AlPdZr in P6_3/mmc | PET-OMat-S (machine-learned potential) | shear modulus (Hill average): 30.46 GPa | Young's modulus (Hill average): 84.50 GPa | elastic constant C11: 172.2 GPa | elastic constant C12: 143.1 GPa | elastic constant C13: 66.57 GPa | elastic constant C33: 226.6 GPa
In5P2AsSb2 in I-4m2 | PET-MAD-S 1.6 (machine-learned potential) | shear modulus (Hill average): 24.63 GPa | Young's modulus (Hill average): 64.08 GPa | elastic constant C11: 92.67 GPa | elastic constant C12: 25.88 GPa | elastic constant C13: 42.67 GPa | elastic constant C33: 75.07 GPa